DFT results

Crystal & System & Method & Remark & Log10 of the uptake rate on Mo(110) over that on SiO2 (150 °C) & Log10 of the uptake rate on Mo(110) over that on SiO2 (250 °C) & Log10 of the uptake rate on Mo(110) over that on SiO2 (350 °C) \\
\hline
bare Mo(110) versus amorphous SiO2 with 4.1 OH per nm² & initial uptake of dicarbonyl(cyclopentadienyl)cobalt with no inhibitor, precursor at 10 Pa & transition-state theory on r2SCAN+rVV10 (no better than guessing on published processes) & this method missed its lab check on sticking probabilities; first steps on ideal surfaces, not a film's selectivity; one patch of a glass that a learned potential made; the slab has a lower form; this approach missed its lab check on selectivity; uptake on Mo(110) may be too high; uptake on SiO2 may be too low & 17.9 & 15.4 & 13.6 \\